First-principles data

| formula | symmetry | system | method | result |
|---|---|---|---|---|
| orthorhombic BaO3 | Aea2 | 10 GPa | hybrid DFT (HSE06) | calculated band gap 5.1 eV |
| tetragonal HfTiSi | P4/nmm | - | r²SCAN+rVV10 | volume 17 Å³ per atom |